[r2SCAN] HfNiP [P-6m2]: density = 10.36 g/cm³, cohesive energy = 5.96 eV/atom, states at Fermi level = 0.542 per eV per atom
[r2SCAN] SrCu3Si [P4/nmm]: density = 5.81 g/cm³, energy above competing phases = 54 meV/atom, cohesive energy = 3.83 eV/atom, states at Fermi level = 0.49 per eV per atom
[vdW-DF3-opt2] 3R-MoTe2: density = 7.68 g/cm³, energy above competing phases = -74 meV/atom [lab value: MoTe2 (hexagonal, P63/mmc): density 7.78 g/cm³ (powder, theoretical density from lattice constants)]
[r2SCAN] K2Zn(N3)4 [P-4]: density = 1.58 g/cm³, energy above competing phases = 208 meV/atom, cohesive energy = 3.95 eV/atom
[r²SCAN+rVV10] Ba2ZrSe4 [I4/mmm]: density = 5.18 g/cm³, cohesive energy = 5.08 eV/atom
[r2SCAN] KNaRhH5 [Cm]: density = 2.65 g/cm³, cohesive energy = 2.71 eV/atom
[r²SCAN+rVV10] Na2ZrO3 [C2/c]: density = 4.18 g/cm³, energy above competing phases = -173 meV/atom, cohesive energy = 5.65 eV/atom [lab value: Na2ZrO3 (hexagonal): density 4 g/cm³]
[r2SCAN] Sr3HfCu2Sb4 [I-42d]: density = 5.82 g/cm³, energy above competing phases = 246 meV/atom, cohesive energy = 3.60 eV/atom